Q: What does r2SCAN+rVV10 give for MnPS4 (P-1, No. 2)?
A: The number of electrons in occupied 3d states per Mn atom is 5.3, the occupied Mn 3d band center relative to the valence band maximum is -3.03 eV, the number of electrons in occupied 3p states per P atom is 2.8, the number of electrons in occupied 3p states per S atom is 4.5 and the occupied S 3p band center relative to the valence band maximum is -2.99 eV.

Task: estimate the DFT (r2SCAN) result for SrGa2Sn4 (Cmmm, No. 65).
Answer: principal EFG component Vzz at the Sr site 1.94 ×10²¹ V/m², asymmetry parameter η of the Sr EFG tensor 0.07, abs(CQ) for Sr 14.3 MHz, position of the highest-frequency peak in the strontium NQR spectrum 2.39 MHz, principal EFG component Vzz at the Ga site -1.47 ×10²¹ V/m² and asymmetry parameter η of the Ga EFG tensor 0.61

Q: What does r2SCAN+rVV10 give for C6H4N6 (P21/c, No. 14)?
A: The effective hole mass along a direction 14° from the a axis is 2.7 m_e, the hole effective mass at 14° from the normal to the ab plane is 5.1 m_e and the m*h,b is 12 m_e.

Q: What does DFT (r2SCAN) give for USn3 (Pm-3m)?
A: The number of electrons in occupied 6d states per U atom is 2.8, the occupied U 6d band center relative to the Fermi level is -3.47 eV, the number of electrons in occupied 5f states per U atom is 3.1, the occupied U 5f band center relative to the Fermi level is -0.99 eV, the number of electrons in occupied 5s states per Sn atom is 1.4 and the occupied Sn 5s band center relative to the Fermi level is -7.27 eV.